Simulation summary

[HSE06 hybrid DFT] wurtzite GaN (space group P6₃mc, no. 186), nearest-neighbor Al_Ga–Ca_Ga pair, charge +1, spin 1, about C1 symmetry, nucleus: Ca with 4 N at 2.19 to 2.27 Å, part of the defect, 2.27 Å from the atom with the most spin (remark: the sign means little, as η is near 1): eQV_zz/h for ⁴³Ca = -3.48 MHz, EFG asymmetry (Vxx − Vyy)/Vzz = 0.90
[transition-state theory on RPBE with PBEsol's prefactor] W monomer on Ta(110) with a quarter of the first-layer atoms replaced by Mn (remark: not checked against measurements; the clean slab's structure differs between functionals; the added element's arrangement is assumed): k_hop per path along the easiest direction (T = 25 °C) = 4.7e-14 s⁻¹, k_hop per path along the easiest direction (T = 100 °C) = 7.2e-09 s⁻¹, k_hop per path along the easiest direction (T = 250 °C) = 0.0059 s⁻¹, k_hop per path along the easiest direction (T = 400 °C) = 11 s⁻¹
[HSE06 hybrid DFT] B1 MgO, nearest-neighbor Ga_Mg–v_Mg pair, charge +1, spin 1, about C2v symmetry, nucleus: O with 5 Mg at 2.14 to 2.23 Å, with the most spin, mean of 2 alike: p contribution to the site's PAW-sphere spin magnetisation = 0.635 electrons
[G0W0@ωB97X-D3(BJ)//ωB97X-D3(BJ)] gaseous Mg(iPr)Cl, name: chloro(isopropyl)magnesium (remark: not checked against measurements): EB of occupied level 8 (numbered from the HOMO, degenerate levels grouped) = 15.0 eV, EB of occupied level 9 (numbered from the HOMO, degenerate levels grouped) = 15.4 eV, EB of occupied level 10 (numbered from the HOMO, degenerate levels grouped) = 18.8 eV, EB of occupied level 11 (numbered from the HOMO, degenerate levels grouped) = 22.3 eV, EB of occupied level 12 (numbered from the HOMO, degenerate levels grouped) = 23.8 eV, EB of occupied level 13 (numbered from the HOMO, degenerate levels grouped) = 24.4 eV
[r2SCAN meta-GGA] Au at the Σ17 (530)[001] symmetric tilt grain boundary in bcc Mo, substituting for Mo 0.5 Å from the boundary plane, one solute atom per 0.87 nm² (remark: this method missed its lab check): segregation energy relative to a substitutional site in bulk Mo (negative = favorable segregation) = -1.16 eV
[DD-RSH-CAM] zinc-blende CdTe, Zn_Cd: single stable charge state of the dopant = 0.00 e
[HSE06 hybrid DFT] near-interface V_Si at the polar faces of 4H-SiC under nitrided SiO₂, 6.4 Å into the 4H-SiC from interface 2, the C face, (000-1), of 4H-SiC against nitrided SiO2, at a site bonded to 4 C (remark: one site in one model; one charge is only metastable; this method missed its lab check): vertical charge transition level (charge -3 to -4) above the valence-band maximum of 4H-SiC = 3.59 eV, relaxation energy after the vertical transition from charge -3 to -4 = 0.42 eV, vertical charge transition level (charge -4 to -3) above the valence-band maximum of 4H-SiC = 2.80 eV, relaxation energy after the vertical transition from charge -4 to -3 = 0.36 eV, mass-weighted distortion ΔQ (-3/-4) = 0.9 amu^½ Å
[rev-vdW-DF2] the reaction AlCl3* → AlCl2* + Cl* on Rh(100) (remark: this method puts whole depositions too far uphill): ΔE_rxn (species adsorbed separately) = -0.44 eV
[rev-vdW-DF2] N(CH₃)₂ adsorbed on Si-terminated Mo₃Si(110) with 11.8 × 10¹⁴ atoms/cm² of predeposited Si, 1.35 nm² cell (remark: this method missed its lab check on clean surfaces; the surface itself rearranges): formation energy (gas-phase references: CH₄, NH₃, H₂) = 0.81 eV, adsorption energy difference from the bare surface (positive if weaker) = -0.16 eV
[B2GP-PLYP-D3(BJ)//ωB97X-D3(BJ)] the gas-phase dissociative electron attachment e⁻ + Pt(CO)3(SMe2) → Pt(CO)2(SMe2)⁻ + CO (remark: not checked against measurements): 0 K thermochemical threshold energy = 0.29 eV
[PBEsol ΔSCF on r²SCAN+rVV10 geometries] bare (001) surface of C54-TiSi₂, surface Ti atom (bonded to 8 Si, and to Cl of the adsorbate; 0.1 Å above the adsorbate-free surface's top heavy atom; one of 3 alike) beside reacted GaCl3 (split into Ga (on Si) and 3 × Cl (on Ti)), coverage 0.64 per nm² (remark: its lab check passed, but had no case like this; the thin slab distorts; the surface is metastable, as it has a lower form; other products may be lower): Ti 2p3/2 BE shift from the substrate signal = 0.79 eV
[LAK on r²SCAN geometries] gallium zinc oxide (amorphous, 1 Ga per 2 Zn), O atom (bonded to 1 Ga and 2 Zn; 3.60 Å from the defect) at an O vacancy holding one H (charge +1; as H on metal; the missing O was bonded to 1 Ga and 3 Zn; nearest metals Ga at 1.9 Å, Zn at 2.0 Å, Zn at 2.5 Å, Zn at 2.6 Å and Zn at 3.5 Å) (remark: such values missed their lab check; a learned potential made the glass): ¹⁷O quadrupolar coupling constant C_Q = 4.25 MHz
[G0W0@ωB97X-D3(BJ)//ωB97X-D3(BJ)] gaseous ScCl3(PMe3), name: trichloro(trimethylphosphine)scandium (remark: not checked against measurements): EB of occupied level 1 (numbered from the HOMO, degenerate levels grouped) = 10.3 eV, EB of occupied level 2 (numbered from the HOMO, degenerate levels grouped) = 10.9 eV, EB of occupied level 3 (numbered from the HOMO, degenerate levels grouped) = 11.5 eV, EB of occupied level 4 (numbered from the HOMO, degenerate levels grouped) = 11.9 eV, EB of occupied level 5 (numbered from the HOMO, degenerate levels grouped) = 12.6 eV, EB of occupied level 6 (numbered from the HOMO, degenerate levels grouped) = 13.0 eV
[BEEF-vdW on rev-vdW-DF2 geometries] bare Ni(111), ordered monolayer of the alkyne C10H18 (R-C≡CH → RCC* + ½ H2, R = octyl), 5.5 molecules per nm², 2 per cell (remark: not checked against measurements): reaction energy per molecule relative to the uncoated surface and gas-phase molecules (negative = favorable) = -1.59 eV, φ (uncoated substrate) = 5.28 eV
[r²SCAN+rVV10] Si(OEt)4 adsorbed on bare wurtzite ZnO(10-10), coverage 0.54 per nm², intact: slab deformation energy = 0.92 eV, deformation energy of the adsorbate = 3.89 eV, interaction energy of the deformed adsorbate and surface = -7.72 eV, adsorption energy contribution from nonlocal vdW correlation = -0.89 eV
[r²SCAN+rVV10] a single Bi adatom on bare β-Mo2N(001), unreacted with the surface (remark: this method missed its lab check; the slab's magnetism may be an artefact): E_bind vs. free atom (> 0 if bound) = 4.18 eV
[DD-RSH-CAM] cubic MgZn₃Se₄ (space group P4̄3m, no. 215), As_Se, an ordered alloy (remark: this method missed its lab check on levels): FWHM at 300 K of the luminescence from electron capture by a centre of charge 0 = 0.42 eV
[HSE06 on r²SCAN geometries] amorphous Ga-Zn oxide (Ga:Zn = 1:1), Zn atom (bonded to 4 O; 2.92 Å from the defect) at an O vacancy (charge +2; the missing O was bonded to 1 Ga and 3 Zn; nearest metals Ga at 2.1 Å, Zn at 2.7 Å, Zn at 2.8 Å, Zn at 2.9 Å and Ga at 3.2 Å) (remark: such values missed their lab check; a learned potential made the glass; includes a lasting rearrangement of the glass; the sign means little, as η is near 1): QCC C_Q for Zn-67 = 20.3 MHz
[PBE0-D3(BJ)/SMD//B3LYP-D4] the aqueous cleavage of the Si-N bond of Si(OH)F2-NHSiH3 (a cluster model of silicon nitride) by H3PO4 with H3O⁺, 3 further explicit waters, etchant at 1 mol/L, its parts already together, associative path (remark: this method missed its lab check): Gibbs free energy of the reactant complex relative to the separated reactants at 25 °C = 24.5 kJ/mol, relative Gibbs energy of TS1 (Si-O formation, 25 °C, separated reactants taken as zero) = 54.5 kJ/mol, ΔG for forming the first intermediate, an adduct, from the separate reactants at 25 °C = 32.9 kJ/mol, ΔG of TS2 vs. separated reactants (H transfer, 25 °C) = 41.1 kJ/mol, free energy of intermediate 2 (an adduct) with respect to the isolated reactants at 25 °C = -0.3 kJ/mol, Gibbs free energy of the product complex relative to the separated reactants at 25 °C = -41.1 kJ/mol
[r2SCAN meta-GGA] layered hexagonal (held flat) AlN with Ca on 16.7% of the cation sites and Si on 16.7% of the cation sites, clamped to the wurtzite phase's (0001) plane at -1% biaxial strain, one quasi-random Al32Ca8Si8N48 cell (remark: the same calculation in HSE06 missed its lab check): calculated bandgap (counting any defect levels) = 2.12 eV
[optB88-vdW//rev-vdW-DF2] Al(CH₃)₃Cl* dissociation to Al(CH₃)₂Cl* + CH₃* on Ni₂Al₃(101̄1)-Al (remark: this method puts whole depositions too far uphill): ΔE_rxn (species adsorbed separately) = -0.82 eV
[HSE06 hybrid DFT] 4H-SiC, nearest-neighbor Cl_C–P_C pair, in its lowest form at each charge (remark: not checked against measurements): (0/-) defect level above the top of the valence band = 3.05 eV, rate of change with pressure of ET − EV for the (0/-1) level = 7 meV/GPa, rate of change with pressure of EC − ET for the (0/-1) level = -4 meV/GPa
[PBEsol ΔSCF on HSE06 geometries] amorphous HfO2 on amorphous In3GaZn2O8, Zn atom (bonded to 3 O at 1.85 to 1.94 Å; 2.1 Å from the defect's centre; 1.5 Å into the amorphous In3GaZn2O8 from the interface) at an O vacancy (charge +2; 0.5 Å into the amorphous In3GaZn2O8 from the interface) in a stack (remark: atoms' shifts narrowly missed their lab check; one small model of the interface; includes a wider rearrangement of the stack): Zn 2p core-level shift with respect to the mean binding energy in the interior of a-In₃GaZn₂O₈ without the defect = 1.11 eV, Zn 2p ΔBE (initial-state part, ref. mean BE inside a-In₃GaZn₂O₈ without the defect) = 1.35 eV, Zn 2p CLS, screening part (ref. mean line inside defect-free a-In₃GaZn₂O₈) = -0.24 eV
[DD-RSH-CAM + a hydrogenic model with r²SCAN's band mass] Al8SbAs7 (space group F-43m), interstitial Cu, an ordered alloy (remark: a lower state may be missing; less sure for a partly filled d or f shell; this method missed its lab check): (+/0) defect level above the top of the valence band = 1.75 eV, (+/0) defect level below the bottom of the conduction band = 0.03 eV
[rev-vdW-DF2 on r²SCAN+rVV10 geometries] amorphous Nb2O5, reaction Nb-O + CH3OH → Nb-OCH3 + H-O of one molecule with one Nb-O bond, at one 2.05 Å bond picked as typical, with the attacked Nb bonded to 7 O, and the leaving O to 2 Nb at an angle of 110° to the bond (remark: barely checked against measurements; a learned potential made the glass; other bonds change too; probably about 0.2 eV too low, to judge by coupled cluster on molecules; the search is unsure in glasses with a metal; includes the molecule's move from another atom, where it may react more easily; the attacked bond doesn't fully break): activation energy Ea from the lowest-energy pre-reaction state at the bond = 1.31 eV
[r²SCAN+rVV10] sodium adatom on aluminum (111): nearest-neighbour distance to Al at the preferred adsorption site = 3.09 Å, had at the global-minimum site (zero at the clean surface's outermost atom) = 2.65 Å, abs(ms) of the adatom from Hirshfeld partitioning, lowest-energy adsorption site = 0.00 Bohr magnetons, energy in the hcp hollow less that in the fcc hollow = -0.005 eV
[optB88-vdW on rev-vdW-DF2 geometries] α-quartz SiO2(10-10) with 7.6 vicinal silanols per nm², ordered monolayer of the silanetriol C10H7F17O3Si (O-H* + R-Si(OH)3 → O-Si(OH)2R* + H2O, R = 1H,1H,2H,2H-perfluorodecyl) (remark: this kind of calculation missed its lab check; the silanes aren't cross-linked): packing density with the lower energy per molecule (2.55 vs. 3.82) = 3.82 molecules/nm²
[HSE06 hybrid DFT] ZnTe (space group F-43m), Pt on Zn's site: E_ZPL (electron capture, initial charge 0) = 1.35 eV, Franck–Condon relaxation energy on electron trapping by the 0 charge state = 0.20 eV, ⟨ħω⟩ (e⁻ capture, initial q = 0) = 17 meV, Huang–Rhys factor (lower bound) for electron capture in the 0 charge state = 11.4, classical activation energy for non-radiative electron capture by a centre of charge 0 = 1.69 eV, emission peak energy for radiative electron capture in charge state 0 = 1.16 eV
[one-shot HSE06 on r²SCAN+rVV10 orbitals and geometries] isolated slab with 8 metal-atom layers built from bulk non-polar Pbcn Hf₀.₅Zr₀.₅O₂ in the (111) orientation, indexed on a 4.9 × 5.7 × 5.2 Å cell, Hf and Zr in alternate planes, bare (remark: not checked against measurements; it may have no barrier to the lower form; only metastable; the k-mesh can miss a band edge): E_vac − E_VBM at the surface with the higher E_vac = 7.78 eV, E_vac − E_VBM at the surface with the lower E_vac = 7.53 eV, electron affinity (EA) at the higher-vacuum-level face = 2.42 eV, χ (surface with lower E_vac) = 2.17 eV, calculated bandgap (counting any surface states) = 5.36 eV
[HSE06 hybrid DFT] monoclinic Ga₂O₃, Re_Ga, on the Ga site with 6 O neighbours at a mean 2.00 Å, net spin 0 μB at charge +4 and 1 μB at charge +3, in a metastable form at charge +4: total mass-weighted distortion ΔQ (+4/+3) = 2.78 amu^½ Å, largest shift in atomic position between the relaxed +4 and +3 charge states = 0.22 Å
[r2SCAN meta-GGA] amorphous indium gallium zinc oxide with an atomic ratio of In:Ga:Zn = 3:1:1, Zn atom (bonded to 3 O at 1.89 to 1.96 Å), defect-free, quenched sample 8 (remark: such values missed their lab check; a learned potential made the glass): QCC C_Q for Zn-67 = 48.8 MHz, electric-field-gradient (EFG) asymmetry η = 0.31
[collision-limit rate theory on CCSD(T)//ωB97X-D3(BJ)] Ti(NH₂)F₃ + NH₃ → Ti(NH₂)₂F₂ + HF (gas-phase protonolysis) (remark: the same calculation in ωB97M-V missed its lab check on rates; no saddle was found, and the real rate may be far lower): upper bound on log10(k∞/cm³ molecule⁻¹ s⁻¹) at 100 °C = -22.1, upper bound on log10(k∞/cm³ molecule⁻¹ s⁻¹) at 200 °C = -19.4, upper bound on log10(k∞/cm³ molecule⁻¹ s⁻¹) at 300 °C = -17.5, upper bound on log10(k∞/cm³ molecule⁻¹ s⁻¹) at 400 °C = -16.2